{"formula": "PtIr", "sg": "C2/m, no. 12", "xc": "revTPSS", "calculated density [g/cm³]": 22.18, "DOS at EF [per eV per atom]": 1.07}
{"formula": "Bi3OTe3(10-11) slab", "sg": "P63/m, no. 176", "xc": "r2SCAN+rVV10", "specific surface energy [J m⁻²]": 0.32}